{"formula": "PbZr2", "sg": "I4/mmm", "xc": "r²SCAN", "magnetic moment [Bohr magnetons per atom]": 0.00}
{"formula": "Pd2Si", "sg": "P-62m", "experiment": "density = 9.59 g/cm³", "xc": "r²SCAN", "mass density [g/cm3]": 9.45, "decomposition energy (negative if stable) [meV per atom]": -102, "cohesive energy of the solid [eV/atom]": 4.97, "density of states at the Fermi level [per eV per atom]": 0.19}
{"formula": "Al2BaS4", "sg": "Cccm", "experiment": "Al2BaS4 (cubic, Pa-3): band gap = 4.1 eV", "xc": "HSE06", "computed band gap E_g [eV]": 4.82}
{"formula": "CuAu-ordered Ga0.5Al0.5As", "sg": "P-4m2", "xc": "HSE06+D3", "ΔE_f [eV/atom]": -0.48}
{"formula": "Al2CuPt4Co", "sg": "P4/mmm", "xc": "r²SCAN", "mass density [g/cm3]": 14.37, "decomposition energy (negative if stable) [meV per atom]": 22, "cohesive energy of the solid [eV/atom]": 5.51, "density of states at the Fermi level [per eV per atom]": 0.32}
{"formula": "CeBC", "sg": "C2/m", "xc": "r²SCAN+rVV10", "average volume per atom [Å3/atom]": 14.2}
{"formula": "Ir2KB2H", "sg": "I4mm", "xc": "r²SCAN", "magnetic moment [Bohr magnetons per atom]": 0.00}
{"formula": "Ti5Nb5Ge6", "sg": "P-6", "xc": "r²SCAN", "remark": "the magnetic order is undecided", "magnetic moment [Bohr magnetons per atom]": 0.00}
{"formula": "CuAl2 (C1) at aluminum richness 0.75", "xc": "VASP (PBEsol)", "surface share of the most exposed facets [%]": 59.3, "avg. workfunction [eV]": 4.34, "average surface stress [N/m]": -0.348}
{"formula": "La2CeNiO6", "sg": "P4/mmm", "xc": "r²SCAN+U", "average volume per atom [Å3/atom]": 14.2}
{"formula": "isolated Mg atom in bulk Al at a temperature of 245 °C", "xc": "PBEsol barriers and modes in the five-frequency model", "solute diffusion coefficient as log₁₀ D (D in cm²/s)": -14.42}
{"formula": "MoS2, doped with 10^19.5 cm⁻³ Nb, grown at 700 °C with anion share 0.7", "xc": "Our DFT code (r²SCAN)", "log10 hole carrier concentration (cm-3)": 19.04, "supersaturation expressed as a chemical potential difference [eV]": -0.519}